DFT results

r2SCAN predicts that Be1 S2 Se2 Zn3 (No. 35) (-0.5% biaxial strain in the (001) plane) has a minimum optical phonon frequency ω$_{min}$ at the Γ point (imaginary modes negative) of 82.70 cm⁻¹, a ⟨ε$_∞$⟩ of 5.746 and a polarization-averaged long-wavelength refractive index of 2.397. PET-OMat-S (machine-learned potential) gives NbMoIr2Al4 (P-4m2) a minimum optical phonon frequency ω$_{min}$ at the Γ point (imaginary modes negative) of 71.19 cm⁻¹. PBEsol predicts that SrPdCuGe2 (I-4m2) has a minimum optical phonon frequency ω$_{min}$ at the Γ point (imaginary modes negative) of 41.40 cm⁻¹. EAM (force field) gives Al2 Pd1 (No. 225) (+4.5% shear strain between [110] and [001]) a minimum optical phonon frequency ω$_{min}$ at the Γ point (imaginary modes negative) of 203.5 cm⁻¹. PBEsol gives BaCaAu2Bi2 (P-3m1) (on the lattice of BaCaAu2Sb2) a minimum optical phonon frequency ω$_{min}$ at the Γ point (imaginary modes negative) of 28.60 cm⁻¹. PET-OMat-S (machine-learned potential) gives Ag3Sb (Pmmn) (+0.75% biaxial strain in the (010) plane) a minimum optical phonon frequency ω$_{min}$ at the Γ point (imaginary modes negative) of 21.71 cm⁻¹. r²SCAN+rVV10 predicts that Hf2S3Se (Pm) has a minimum optical phonon frequency ω$_{min}$ at the Γ point (imaginary modes negative) of 59.67 cm⁻¹. PBEsol gives Cs3 In1 P2 (No. 72) a minimum optical phonon frequency ω$_{min}$ at the Γ point (imaginary modes negative) of 33.71 cm⁻¹.